Calculated properties

crystal, space group, case, functional, remark, result, experiment
MoRuRhCo, Pm, -, DFT-PBEsol, -, density of states within about 0.4 eV of the Fermi level 0.796 states/eV per atom, -
MgHg2SSe2, Cmc21, "(010) surface, 3.6 Å film", DFT-PBEsol, -, calculated band gap 1.5 eV, -
CuCoS2, R-3m, "(11-20)-oriented surface, 8.3-Å-thick slab", r2SCAN+rVV10, -, electron affinity 5.4 eV, -
LaCoAl, P21/c, -, DFT (r2SCAN), -, calculated band gap 0.0 eV, -
Ti3AlC, R-3m, "In_Al, site fraction 1/7", hybrid DFT (HSE06), -, substitution energy 0.2 eV, -
RbKSrCr2O8, R3m, -, DFT-PBEsol, -, highest zone-centre vibration of the computed cell 963.8 cm⁻¹, -
YPd8Ga4, C2/m, "In substituting for Ga, 1 in 8", DFT (r2SCAN), -, density of states within about 0.4 eV of the Fermi level 0.392 states/eV per atom, -
MgCu2SiS3Se, Cm, "Cl_S (site 1 of 2), site fraction 1/15", DFT-PBEsol, doubtful: it relaxed to a cell whose proportions differ from the given one's by over 8%, net spin moment of the cell 1 μB; largest spin moment on one atom 0.218 μB, -
Mg2LaZn2Sn2, R-3m, "(11-20)-oriented surface, 9.4-Å-thick slab", MACE-MPA-0 (machine-learned potential), -, surface energy 0.5 J/m2, -
Tl3BO3, P63/m, "V_Tl^0, 28-atom supercell", DFT (r2SCAN), doubtful, net spin moment of the cell 0.339 μB; largest spin moment on one atom 0.024 μB, -
KLiZnTe2, I-4m2, -, DFT-PBEsol, -, elastic constant C33 39.53 GPa; elastic constant C44 6.61 GPa; Poisson's ratio (Hill average) 0.295; longitudinal speed of sound in a polycrystal 2.949 km/s; transverse speed of sound in a polycrystal 1.590 km/s; elastic Debye temperature 174.9 K, -
TaRuSi, P21/m, "(010) surface, 5.6 Å film", DFT-PBEsol, -, density of states within about 0.2 eV of the Fermi level 0.790 states/eV per atom, -
CoNiAl6, R3m, "(11-20)-oriented surface, 6.9-Å-thick slab", DFT-PBEsol, -, net moment 0.2 μB/atom, -
Li3VOF5, P1, "v_Li^0 (site 2 of 3), 30-atom supercell", DFT-PBEsol, -, net spin moment of the cell 2 μB; largest spin moment on one atom 0.541 μB, -
Mn5Fe, P-6m2, -, WC, doubtful: it includes the strain energy of another functional's geometry, energy of formation 0.1 eV/atom, -
Ba2Ir2BSn2, C2/m, "Sb substituting for Sn, 1 in 8", DFT-PBEsol, -, density of states within about 0.4 eV of the Fermi level 0.448 states/eV per atom, -
Ga5P3As2, Imm2, "(100) surface, 3.9 Å film", HISS, -, calculated smallest direct gap 2.711 eV, "GaP0.6As0.4 (alloy, F-43m): smallest direct gap 2.16 eV (polycrystal, 1e+17 carriers per cm³, 300 K, electroreflectance)"
Ta8Mo, I4/mmm, "(101) surface, 12.3 Å film", r2SCAN+rVV10+SOC, -, work function 3.9 eV, -
RbBrCl2, P63/mmc, "neutral Rb vacancy, 32-atom cell, from the pure elements", DFT-PBEsol, -, defect formation energy 4.8 eV, -
BaPt2Al2, P4/nmm, "(100)-oriented surface, 4.4-Å-thick slab", MACE-MPA-0 (machine-learned potential), -, surface energy 0.7 J/m2, -
ScHfN2, R-3m, -, PET-OMat-S (machine-learned potential), -, shear modulus (Hill average) 159.4 GPa; Young's modulus (Hill average) 386.1 GPa; elastic constant C11 436.5 GPa; elastic constant C12 113.9 GPa; elastic constant C13 121.6 GPa; elastic constant C33 415.6 GPa, -
Ti5WCo4, P4/mmm, "(110)-oriented surface, 8.5-Å-thick slab", HISS, -, density of states within about 0.2 eV of the Fermi level 0.505 states/eV per atom, -
NbCu2, P6/mmm, "(11-20)-oriented surface, 10.6-Å-thick slab", hybrid DFT (HSE06), doubtful, work function 4.6 eV, -
YCu4Ga6, P-6m2, "Si_Ga (12-fold site), dopant: Si, 8.33%", DFT-PBEsol, -, density of states within about 0.4 eV of the Fermi level 0.308 states/eV per atom, -